Computed values

We ran r2SCAN on Lu substituting for Zr (site 1 of 2) in Ba2Zr3O8 [#12] (1/6 substitution) and found that its lattice constant a is 12.54 Å, its lattice constant b is 6.612 Å, its lattice constant c is 5.646 Å, its mean distance from the doped site to its 6 nearest neighbours is 2.189 Å and its change in volume per atom is 0.991 %.
When the (100) face of Al6AsSb5 [#5] (12.9 Å slab) is calculated with PBEsol+D3 (remark: doubtful: it includes the strain energy of another functional's geometry), the surface energy is 0.7 J/m2.
We ran r2SCAN on Ga7AlN6As2 [P3m1] and found that its lattice constant a is 3.348 Å and its lattice constant c is 22.48 Å.
When Mg3HgTe3Se [#160] is calculated with PBEsol, the volume is 32 Å³/atom.